binary-encounter-Bethe (BEB) theory on Hartree-Fock orbitals with an ωB97M-V threshold predicts that gaseous CrOF3 (name: trifluorooxochromium) (remark: not checked against measurements; its ionization threshold is unsure; Hartree-Fock's electronic state may differ from DFT's) has a total electron ionization cross section at 15 eV of 0.0502 Å², a total electron ionization cross section at 20 eV of 0.421 Å², a total electron ionization cross section at 30 eV of 2.33 Å², a total electron ionization cross section at 50 eV of 4.61 Å², a total electron ionization cross section at 70 eV of 5.68 Å² and a total electron ionization cross section at 100 eV of 6.31 Å².
r²SCAN gives an Ir atom dissolved interstitially in amorphous Ru₅₀Zr₅₀ (relaxation started from the biggest holes in the network, averaged over sites) (remark: not checked against measurements; a learned potential made the glass) an incorporation energy with respect to bulk Ir of -0.90 eV and a solution energy at the easiest hop's saddle against bulk Ir of 0.21 eV.